Calculated properties

compound; case; method; remark; result
free pair of neutral vanadium and gold atoms; lowest electronic state found, relative to the separate atoms; scalar-relativistic Hartree-Fock; not checked against measurements; "V(r = 0.7 Å) 731.9 eV; V(r = 0.8 Å) 425.2 eV; V(r = 0.9 Å) 256.9 eV; V(r = 1 Å) 160.1 eV; V(r = 1.1 Å) 101.8 eV; V(r = 1.2 Å) 66.07 eV"
the gas-phase dissociation SiCl2(C2H4)⁺ → SiCl(C2H4)⁺ (rearranged) + Cl; -; ωB97M-V//ωB97X-D3(BJ); not checked against measurements; dissociation energy at 0 K 3.11 eV